First-principles data

When the (0 0 1) face of BaTeS3 (Pnma) (16.5 Å slab) is calculated with WC, the VBM depth below vacuum is 4.61 eV. When a (10-10)-cut slab of Be3N2 (roughly 7 Å in thickness, outermost Be sites occupied by Zn) is calculated with HSE06, the VBM depth below vacuum is 4.76 eV. When the (0 0 1) face of TiMnO4 (P2/c) (4.9 Å slab) is calculated with HSE06 (remark: not the ground state), the VBM depth below vacuum is 7.96 eV. When the (11-20) face of BaSbAsO6 (P312) (5.1 Å slab) is calculated with r2SCAN+rVV10, the VBM depth below vacuum is 7.39 eV. When the (1 1 0) face of Cs2Ga2As2O (C2/m) (7.6 Å slab) is calculated with r2SCAN+D4, the VBM depth below vacuum is 3.08 eV. We ran HSE12s on the (1 1 1) face of Na2PdH6 (Fm-3m) (16.7 Å slab) and found that its VBM depth below vacuum is 6.41 eV. When the (010) surface of Ag2TeS3 (Cc) (17.0 Å film) is calculated with PBEsol, the VBM depth below vacuum is 4.97 eV. When the (1 0 0) face of BaCdBiF (P4/nmm) (4.6 Å slab) is calculated with rev-vdW-DF2, the VBM depth below vacuum is 3.41 eV. We ran rev-vdW-DF2 on a 2D sheet of InGa3Se3S (Pm) (2 monolayers) (remark: doubtful) and found that its VBM depth below vacuum is 5.83 eV. When the (010) surface of ZrO2 (C2/m) (7.4 Å film) is calculated with HSE06, the VBM depth below vacuum is 7.25 eV. When the (10-10) face of Cs2CaCdI6 (P-3m1) (14.3 Å slab) is calculated with PBEsol, the VBM depth below vacuum is 5.47 eV. When the (1 0 0) face of GaTaO4 (C2/m) (18.0 Å slab) is calculated with r²SCAN, the VBM depth below vacuum is 4.81 eV.